Computed values

We ran GGA-PBEsol on BaNb2O6 [Pmma] and found that its mean electron mass is 0.62 m_e.